Calculated properties

Compound & Theory & Remark & Result \\
\hline
amorphous Te0.51Ge0.4Sb0.09 & r2SCAN+rVV10 & a learned potential made the glass & isochoric specific heat capacity from harmonic phonons at 100 K 0.189 J/g·K; isochoric specific heat capacity from harmonic phonons at 150 K 0.213 J/g·K; isochoric specific heat capacity from harmonic phonons at 200 K 0.223 J/g·K; isochoric specific heat capacity from harmonic phonons at 250 K 0.228 J/g·K; isochoric specific heat capacity from harmonic phonons at 300 K 0.231 J/g·K; isochoric specific heat capacity from harmonic phonons at 400 K 0.233 J/g·K \\
amorphous Al80Y20 oxide & r2SCAN+rVV10 & a learned potential made the glass & isochoric specific heat capacity from harmonic phonons at 100 K 0.214 J/g·K; isochoric specific heat capacity from harmonic phonons at 150 K 0.358 J/g·K; isochoric specific heat capacity from harmonic phonons at 200 K 0.482 J/g·K; isochoric specific heat capacity from harmonic phonons at 250 K 0.583 J/g·K; isochoric specific heat capacity from harmonic phonons at 300 K 0.661 J/g·K; isochoric specific heat capacity from harmonic phonons at 400 K 0.769 J/g·K \\
amorphous Te0.5Ge0.35Se0.15 & r2SCAN+rVV10 & a learned potential made the glass & isochoric specific heat capacity from harmonic phonons at 100 K 0.188 J/g·K; isochoric specific heat capacity from harmonic phonons at 150 K 0.215 J/g·K; isochoric specific heat capacity from harmonic phonons at 200 K 0.228 J/g·K; isochoric specific heat capacity from harmonic phonons at 250 K 0.234 J/g·K; isochoric specific heat capacity from harmonic phonons at 300 K 0.238 J/g·K; isochoric specific heat capacity from harmonic phonons at 400 K 0.242 J/g·K \\
amorphous Si25Te75 & r2SCAN+rVV10 & a learned potential made the glass & isochoric specific heat capacity from harmonic phonons at 500 K 0.237 J/g·K; isochoric specific heat capacity from harmonic phonons at 600 K 0.239 J/g·K \\
amorphous Ta0.94Al0.06Ox & r2SCAN+rVV10 & a learned potential made the glass & isochoric specific heat capacity from harmonic phonons at 100 K 0.130 J/g·K; isochoric specific heat capacity from harmonic phonons at 150 K 0.190 J/g·K; isochoric specific heat capacity from harmonic phonons at 200 K 0.237 J/g·K; isochoric specific heat capacity from harmonic phonons at 250 K 0.272 J/g·K; isochoric specific heat capacity from harmonic phonons at 300 K 0.299 J/g·K; isochoric specific heat capacity from harmonic phonons at 400 K 0.335 J/g·K \\
amorphous silicon-carbon (11 at.% Si and 89 at.% C, density 3.115 g/cm³) & r2SCAN+rVV10 & a learned potential made the glass & isochoric specific heat capacity from harmonic phonons at 100 K 0.0857 J/g·K; isochoric specific heat capacity from harmonic phonons at 150 K 0.213 J/g·K; isochoric specific heat capacity from harmonic phonons at 200 K 0.366 J/g·K; isochoric specific heat capacity from harmonic phonons at 250 K 0.527 J/g·K; isochoric specific heat capacity from harmonic phonons at 300 K 0.682 J/g·K; isochoric specific heat capacity from harmonic phonons at 400 K 0.950 J/g·K \\
amorphous Zr0.66Al0.34Ox & r2SCAN+rVV10 & a learned potential made the glass & isochoric specific heat capacity from harmonic phonons at 500 K 0.627 J/g·K; isochoric specific heat capacity from harmonic phonons at 600 K 0.651 J/g·K \\
amorphous S0.53Ge0.29Sb0.18 & r2SCAN+rVV10 & a learned potential made the glass & isochoric specific heat capacity from harmonic phonons at 100 K 0.244 J/g·K; isochoric specific heat capacity from harmonic phonons at 150 K 0.309 J/g·K; isochoric specific heat capacity from harmonic phonons at 200 K 0.346 J/g·K; isochoric specific heat capacity from harmonic phonons at 250 K 0.367 J/g·K; isochoric specific heat capacity from harmonic phonons at 300 K 0.381 J/g·K; isochoric specific heat capacity from harmonic phonons at 400 K 0.395 J/g·K \\